Computed values

* a shorted capacitor of wurtzite Al0.67Sc0.33N (0001) between Ti-ended TiN(111) electrodes, 8 cation planes thick, ordered alloy with zigzag chains of the rarer cation, rock-salt TiN strained to fit the film, abrupt single-domain model, polarized from bottom to top, with one added N atom in the layer of cation plane 7 from the bottom, one per 55 Å², neutral cell: r2SCAN+rVV10 (remark: not checked against measurements; the electrode is strained by up to 5.6%; the defect may be spread over several sites) formation energy of the added N (relative to N2 at 0 K, uncorrected) 2.33 eV, number of electrons that the defect gives the bottom electrode's own atoms (Bader) 0.13, number of electrons that the defect gives the top electrode's own atoms (Bader) -1.12, Bader charge of the added N -1.29 e